HSE06 at r²SCAN's lattice run on alpha-gallium nitride, nitrogen interstitial paired with a nitrogen interstitial, charge +2, Cs symmetry, local vibrational mode: the 2nd highest of 8 found about its light atoms, shared by the defect's N and N (remark: the defect has a further local mode, which wasn't calculated) finished: harm. freq. = 1364 cm⁻¹
PBEsol at r²SCAN's lattice run on diamond cubic silicon [Fd3̄m], carbon interstitial defect paired with aluminum on a lattice site, charge 0, C2v symmetry, local vibrational mode: the highest of 3 finished: harmonic vibrational frequency (64-site supercell, single k-point) = 973 cm⁻¹
RPBE at r²SCAN's lattice run on α-alumina [R3̄c], magnesium on the aluminum site paired with carbon on the aluminum site, charge 0, C1 symmetry, local vibrational mode: the highest of 3, mainly a stretch of O-C (remark: its lab check passed, but had no case like this) finished: harm. freq. = 1452 cm⁻¹
rev-vdW-DF2 run on β-Si₃N₄(0001) with 6.0 NH₂/nm² and 6.0 NH/nm², band of the antisymmetric C-H stretch of CH3 bonded to O (5 modes per cell) at the reacting site after the step N-H* + Hf(OMe)4 → N-Hf(OMe)3* + MeOH, cell area 1.5 nm² (remark: such values missed their lab check in r2SCAN+rVV10; the product may have lower forms) finished: intensity-weighted band center in the harmonic approximation = 2906 cm⁻¹
r²SCAN run on cubic indium oxide, carbon on the oxygen site paired with aluminum on the indium site, charge +2, C1 symmetry, local vibrational mode: the 7th highest of 7, in a phonon gap (remark: its lab check passed, but had no case like this; the structure may be metastable in r2SCAN) finished: harm. freq. = 277 cm⁻¹, harmonic frequency with ¹³C substituted for ¹²C at the defect C atom = 277 cm⁻¹
r²SCAN+rVV10 run on hydroxylated m-HfO₂(1̄11) (2.3 terminal OH and 2.3 μ-OH per nm²), band of the torsion of OH bonded to Hf (mixed with the motion of the slab's own bonds; one mode per cell) at the reacting site before the step O-H* + MoO2Cl2 → O-MoO2Cl* + HCl, cell area 1.3 nm² (remark: such values missed their lab check in r2SCAN+rVV10; less sure, as it couples to atoms that were held) finished: harm. freq. = 552 cm⁻¹
ωB97X-D3(BJ) run on gaseous Rh(O)H2⁻, singlet, anion of: dihydridooxorhodium finished: ω_1 (harmonic, 6 modes in ascending order) = 551 cm⁻¹, ω_2 (harmonic, 6 modes in ascending order) = 558 cm⁻¹, ω_3 (harmonic, 6 modes in ascending order) = 685 cm⁻¹, ω_4 (harmonic, 6 modes in ascending order) = 864 cm⁻¹, ω_5 (harmonic, 6 modes in ascending order) = 2007 cm⁻¹, ω_6 (harmonic, 6 modes in ascending order) = 2060 cm⁻¹
RPBE at r²SCAN's lattice run on A-type lanthanum oxide, aluminum on the lanthanum site, charge 0, C3 but nearly C3v symmetry, local vibrational mode: the 2nd highest of 3, mostly of atoms other than the defect's Al (remark: its lab check passed, but had no case like this) finished: harm. freq. = 640 cm⁻¹
PBEsol run on amorphous SiO₂ with a surface OH density of 4.1 nm⁻², band of the symmetric Si-C stretch of CH3 bonded to Si (mixed with the motion of the slab's own bonds; one mode per cell) at the reacting site before the step O-H* + O-SiMe2(NMe2)* → (O)2SiMe2* + HNMe2 (earlier: SiMe2(NMe2)2 binds at O-H and loses NMe2 as HNMe2), cell area 1.5 nm² (remark: such values missed their lab check in r2SCAN+rVV10; one small patch, and a learned potential made the glass; less sure, as it couples to atoms that were held) finished: harm. freq. = 698 cm⁻¹
ωB97X-D3(BJ) run on gaseous CrBr3⁺, triplet, cation of: chromium tribromide (remark: a ground state's spin is unsure) finished: ω_1 (harmonic, 6 modes in ascending order) = 36 cm⁻¹, ω_2 (harmonic, 6 modes in ascending order) = 53 cm⁻¹, ω_3 (harmonic, 6 modes in ascending order) = 88 cm⁻¹, ω_4 (harmonic, 6 modes in ascending order) = 261 cm⁻¹, ω_5 (harmonic, 6 modes in ascending order) = 414 cm⁻¹, ω_6 (harmonic, 6 modes in ascending order) = 473 cm⁻¹
r²SCAN+rVV10 run on H/Ge(001)-(2×1) (fully covered apart from the reacting sites), band of the umbrella of SiH3 bonded to Ge (2 modes per cell) at the reacting site after the step Si2H6(g) → SiH3* + SiH3* (at the two atoms of one dimer (bare Ge and bare Ge)), cell area 2.6 nm² (remark: the product may have lower forms) finished: intensity-weighted band center in the harmonic approximation = 851 cm⁻¹, harmonic wavenumber after deuteration (H → D) = 630 cm⁻¹
r²SCAN run on ordered Hf₀.₅Zr₀.₅O₂ [Pc], nitrogen on the oxygen site, polar orthorhombic phase, Hf and Zr in alternate (001) planes, charge +3, at a 3-fold site of O, C1 symmetry, local vibrational mode: the 2nd highest of 2, mainly a stretch of O-N (remark: its lab check passed, but had no case like this; the structure may be metastable in r2SCAN; may lie within the host's longitudinal optical band) finished: harm. freq. = 815 cm⁻¹, harmonic wavenumber after ¹⁴N → ¹⁵N isotopic substitution at the defect N atom = 799 cm⁻¹, ¹⁸O-labelled mode wavenumber in the harmonic approximation (label replacing one ¹⁶O at 1.46 Å from the N of the defect) = 803 cm⁻¹
PBEsol run on AlN(0001), with NH2 on three in four of the top Al atoms and NH3 on the rest, band of the antisymmetric N-H stretch of weakly hydrogen-bonded NH2 bonded to Al (6 modes per cell), 1.0 nm² cell (remark: the slab has an unscreened polarization field) finished: intensity-weighted band center in the harmonic approximation = 3466 cm⁻¹
ωB97X-D3(BJ) run on gaseous SiH2⁻, doublet, anion of: silylene finished: ω_1 (harmonic, 3 modes in ascending order) = 974 cm⁻¹, ω_2 (harmonic, 3 modes in ascending order) = 1902 cm⁻¹, ω_3 (harmonic, 3 modes in ascending order) = 1912 cm⁻¹
HSE06 at r²SCAN's lattice run on 4H-silicon carbide, hydrogen interstitial defect paired with phosphorus on the carbon site, 4H polytype, charge 0, Cs symmetry, local vibrational mode: the 3rd highest of 3 finished: harm. freq. = 1337 cm⁻¹
r²SCAN run on 2H-molybdenum disulfide [P6₃/mmc], hydrogen interstitial defect paired with a hydrogen interstitial defect, 2H polytype, at the measured lattice, charge 0, Ci symmetry, local vibrational mode: the 4th highest of 4, mainly a rattling of the whole H2 molecule finished: harm. freq. = 628 cm⁻¹